First-principles data

Formula  Symmetry  Method  Remark  Bulk over shear modulus  Longitudinal sound speed [km/s]  Transverse sound speed [km/s]  Mean sound speed [km/s]  Debye temperature [K]  Minimum lattice thermal conductivity [W/(m K)]
Sr₄IrZn₃  Pmm2  r²SCAN  metallic, and in good metals electrons carry most of the heat  2.12  3.12  1.68  1.87  180  0.38
Y5InSi2  I4/mcm  r²SCAN  -  1.45  4.88  2.93  3.24  325  0.68
CuSbAsO₆  C2/c  r²SCAN  -  2.11  5.67  3.06  3.41  459  1.3
Sc₂Ni₃CuSi₄  P4̄m2  r²SCAN  metallic, and in good metals electrons carry most of the heat  2.44  6.70  3.45  3.86  480  1.3